TASK gives the (100) surface of GaAl2AsSb2 (I-4m2) (6.4 Å film) an E_vac − E_VBM of 4.99 eV. TPSS gives the (100) surface of Si2GeSn (Ama2) (6.0 Å film, hydrogen-capped) an E_vac − E_VBM of 4.80 eV. LDA predicts that the (10-10) surface of Cd3S2Te (P63mc) (11.1 Å film) has an E_vac − E_VBM of 5.36 eV. r²SCAN predicts that a film with its surfaces parallel to the (010) planes of AcLaS4 (about 8 Å thick (on the ordered crystal's own axes)) has an E_vac − E_VBM of 4.54 eV. SCAN predicts that the (010) surface of PbSn2Te3 (Immm) (6.3 Å film) has an E_vac − E_VBM of 4.17 eV. BLYP+D3 gives the (100) surface of AgCuS (Pnma) (15.9 Å film) an E_vac − E_VBM of 3.04 eV. r2SCAN+D3(BJ)-ATM predicts that a nanosheet of SnBiSbTe4 has an E_vac − E_VBM of 5.09 eV. HSE gives the (10-11) surface of 4H-Ge (P63/mmc) (4.2 Å film, hydrogen-capped) an E_vac − E_VBM of 5.43 eV. mBEEF gives the (010) surface of MgZnS2 (Pmc21) (13.5 Å film) an E_vac − E_VBM of 6.54 eV. HSE gives the (010) surface of MgHg2SSe2 (Cmc21) (7.3 Å film) an E_vac − E_VBM of 6.25 eV. WC predicts that the (100) surface of BeZnS2 (Pna21) (9.3 Å film) has an E_vac − E_VBM of 6.27 eV. GGA-PBEsol predicts that the (110) surface of YbCeSe3 (Cmcm) (3.8 Å film) (remark: doubtful) has an E_vac − E_VBM of 4.99 eV. SCAN gives a sheet of HfSe2 (R-3m) (1 layer) an E_vac − E_VBM of 5.85 eV. GGA-PBEsol predicts that the (010) surface of Mg3Zn3S5Se (Cm) (5.9 Å film) has an E_vac − E_VBM of 5.91 eV. GGA-PBEsol predicts that the (110) surface of α-MnO2 (20.6 Å film) (remark: not the ground state) has an E_vac − E_VBM of 6.74 eV. PBEsol+D3(BJ) predicts that the (010) surface of InAlPSb (Cc) (4.2 Å film) has an E_vac − E_VBM of 5.25 eV.